First-principles data

We ran HSE06 (CP2K, on a learned potential's structure) on the O hop through the O-Si(IV)-O unit in amorphous SiO2 (structure D, site 80, ∠Si-O-Si = 128° and 124°) and found that its formation energy referenced to the atom in crystalline Si is 4.17 eV.

We ran r2SCAN (VASP, relaxed, arrangements: 6, force limit: 0.015, mesh: 3) on Si migration along O-Si⁴⁺-O at the Si(110)/SiO2 interface under -0.1% strain (model A, around site 12, Si-O-Si angles 131° and 129°) and found that its formation energy referenced to the atom in crystalline Si is 3.81 eV.

When Ge diffusion via the O-Sn-O path around site 6 in SiO2/Si(110) interface model D at a strain of +2.0% (Sn on a Si⁴⁺ site, Si-O-Si bond angles of 127° and 123°) is calculated with hybrid DFT (HSE06) (remark: the structure didn't stay intact), the formation energy referenced to the atom in crystalline Si is 1.40 eV.

We ran HSE06 (CP2K, on relaxed structures) on Sb migration along the Si⁰–Si²⁺–O path at the Si(001)/SiO2 interface (model A, entry 28, Si–Si distance 2.35 Å, Si–O–Si angle 141°) and found that its formation energy referenced to the atom in crystalline Si is 4.41 eV.